DFT (LDA) gives tetragonal La₅ScIn₂N₂ [I4/mmm] a density of states within about 0.2 eV of the Fermi level of 0.575 states/eV per atom. LDA+SOC predicts that tetragonal RhAu [P4/mmm] has a magnetic moment of 0.00 μB per atom. DFT (LDA) predicts that orthorhombic Sc₄CuAgGa₆ [Fmm2] (remark: doubtful: it includes the strain energy of another functional's geometry) has an energy of mixing from Sc2CuGa3 and Sc2AgGa3 in the Pmm2 structure of 3.383 meV/atom. DFT (r2SCAN) gives rhombohedral BaCN₂ [R3̄m] a highest zone-centre vibration of the computed cell of 2033 cm⁻¹. DFT-PBEsol predicts that tetragonal K₂CdTiO₄ [I4̄] has a static dielectric constant of 10.4. DFT (LDA) gives rhombohedral In₂B₂P₃As [R3m] a lowest optical phonon at the zone centre (negative if imaginary) of 26.06 cm⁻¹. vdW-DF-cx gives trigonal TiHf₃SSe₇ [P3m1] a density of states within about 0.4 eV of the Fermi level of 0.183 states/eV per atom. LAK predicts that 1T-PtSe₂ (uniaxial strain ε = +1.5% along [112̄0]) has a density of states within about 0.2 eV of the Fermi level of 0.112 states/eV per atom.